DFT results

Crystal & Space group & Case & Functional & Result \\
\hline
ordered Sc₀.₅In₀.₅N (112̄0) & #156 & 7.1 Å thin film & PBE & ionisation energy 4.57 eV \\
ordered Bi₄Te₁.₅Se₁.₅ & #12 & - & PBE & a 28.26 Å; b-axis length 4.423 Å; lattice parameter c 7.639 Å; volumetric mass density 8.002 g/cm3; mean nearest-neighbour (NN) spacing 3.025 Å; conventional unit-cell parameter β 95.00 ° \\